| Formula | Symmetry | Case | Theory | Remark | Result |
|---|---|---|---|---|---|
| O3 Sr2 Zn1 | #62 | -1% biaxial strain in the (100) plane | DFT (PBEsol) | without LO-TO splitting | highest optical phonon frequency at Γ 519 cm-1 |
| Hf1 N6 Ti4 V1 | #156 | - | PET-OMat-S (machine-learned potential) | - | arithmetic mean of the Voigt and Reuss shear moduli 148.4 GPa; Young's modulus (Voigt–Reuss–Hill average) 374.2 GPa; elastic modulus C11 441.9 GPa; elastic modulus C12 151.8 GPa; elastic modulus C13 183.8 GPa; elastic modulus C33 427.8 GPa |
| Mg2ZnO3 | Cc | -1.2% biaxial strain in the (001) plane | DFT (PBEsol) | - | ΔE vs. the undeformed cell 2.682 meV atom⁻¹; average in-plane normal stress (+ tensile, − compressive) -3.053 GPa |
| ZrSSe | P3m1 | at 3 GPa | HSE06+D3(BJ) | - | calculated lowest direct band-gap energy E_dir 1.865 eV |
| chalcopyrite BeGeN2 | - | +0.8% biaxial strain in the (001) plane | DFT (r2SCAN) | - | average volume per atom 9.3 Å³/atom |
| Hf1 S4 Se2 Sn2 | #164 | - | DFT (r2SCAN) | doubtful: it includes the strain energy of another functional's geometry | formation enthalpy -0.90 eV per atom |
| Br2 Sr1 | #136 | on the lattice of CaBr2 | optPBE-vdW | - | calculated energy gap 4.81 eV |
| HBr phase III | - | at 1 GPa | evGW0@r2SCAN | - | calculated energy gap 8.05 eV |
| Ag1 Hf1 Zn2 | #225 | - | mBEEF | - | average DOS within approximately ±0.2 eV of the Fermi level 0.447 states/eV per atom; average Fermi velocity 5.421 10⁵ m/s |
| Al4 As1 P1 Sb2 | #82 | - | BEEF-vdW | - | electron effective mass m* 0.34 m0 |
| Au2 Ba1 Sc1 | #123 | - | MS-B86bl | - | average DOS within approximately ±0.2 eV of the Fermi level 0.839 states/eV per atom; average Fermi velocity 4.216 10⁵ m/s |
| Br2 Ge1 I1 | #12 | at 8 GPa | r2SCAN+rVV10 | - | average volume per atom 26.9 Å³/atom |
| Lu1 Se4 Ta1 | #13 | - | DFT (r2SCAN) | - | min. optical phonon freq. at Γ (imag. as negative) 52.18 cm-1 |
| Al1 O4 Sc1 Zn1 | #160 | - | rVV10 | doubtful | directionally averaged hole effective mass (harmonic mean) 1.953 m0 |
| Al3 Ga1 In2 Sb6 | #21 | - | DFT (r2SCAN) | - | formation enthalpy -0.25 eV per atom |
| NiMo3Se8 | R-3 | - | DFT (PBEsol) | - | calculated energy gap 0.00 eV |
| Rb2CdF6 | Fm-3m | - | MS-PBEl | doubtful: a missing or small moment may come from starting with too little spin, or none | average DOS within approximately ±0.2 eV of the Fermi level 1.099 states/eV per atom |
| B2 Mg1 S3 Se1 | #8 | - | B3LYP+SOC | - | calculated energy gap 3.26 eV |
| Ag4Al3 | Immm | +1% biaxial strain in the (001) plane | DFT (r2SCAN) | - | calculated energy gap 0.00 eV |
| In4Al3As2Sb5 | R3m | +3% uniaxial strain along [0001] | BEEF-vdW | without LO-TO splitting | highest optical phonon frequency at Γ 319 cm-1 |
| As1 Ca1 Li1 | #187 | - | WC | doubtful: the gap is so narrow that the bands may be inverted | directionally averaged hole effective mass (harmonic mean) 0.722 m0 |
| Ge1 O7 Sc2 Ti1 | #8 | - | rigid-ion Morse (force field) | - | Debye temperature ΘD from the average sound velocity 575.6 K |
| As1 Cd2 Hg1 I3 | #6 | - | DFT-LDA | - | formation enthalpy -0.54 eV per atom |
| SrOsIrSe6 | P312 | - | PET-OMat-S (machine-learned potential) | doubtful: it relaxed to a cell whose proportions differ from the given one's by over 8% | elastic modulus C44 17.03 GPa; Poisson's ratio νH in the Hill approximation 0.370; polycrystalline longitudinal elastic wave velocity vl 2.457 km s⁻¹; shear sound speed (polycrystalline) 1.114 km s⁻¹; Debye temperature ΘD from the average sound velocity 127.4 K |